Simulation summary

We ran HSE06 on NiAl7 [I4/mmm] (remark: doubtful) and found that its density of electronic states g(E) within roughly 0.2 eV on either side of the Fermi level is 0.269 states/eV per atom.

We ran PBEsol on Sn2Cd3Se2Te3 [Imm2] and found that its E_f is -0.34 eV/atom.

We ran rev-vdW-DF2 on WTaRe2Te8 [Imm2] and found that its V/N is 25.6 Å³ per atom.

When Na2FeRuSe6 [R-3] is calculated with HSE06 (remark: doubtful), the computed bandgap is 0.00 eV.

When C10H16O5 [P1] (under an applied pressure of 2 GPa) is calculated with PET-OMAD-S+D3(BJ) (machine-learned potential), the lowest zone-center optical phonon frequency (negative if imaginary) is 81.22 cm-1.

When Pt8Ag [I4/mmm] is calculated with HSE06, the density of electronic states g(E) within roughly 0.2 eV on either side of the Fermi level is 0.883 states/eV per atom.

When COTe [R3m] (under an applied pressure of 0.5 GPa) is calculated with HSE06+D3, the CBM effective mass is 0.99 m0.

We ran MACE-MPA-0 (machine-learned potential) on MgCd2Te3 [Cc] (-0.5% [010] uniaxial strain) and found that its V/N is 36.0 Å³ per atom.